{"compound": "elemental silicon", "space_group": "Fd3̄m, cubic", "system": "Si-site B impurity at the 90-degree Shockley partial dislocation, Burgers vector 1/6⟨112⟩, line along ⟨110⟩, glide plane (111), core structure: glide set, with the single-period reconstruction, one defect per 15.4 Å of line", "method": "HSE06 on r²SCAN geometries", "remark": "the same calculation in r2SCAN missed its lab check", "defect–dislocation binding energy at EF = EV + 0.1 eV, positive for attraction [eV]": 0.44, "defect–dislocation binding energy at EF = EV + 0.98 eV, positive for attraction [eV]": 0.44}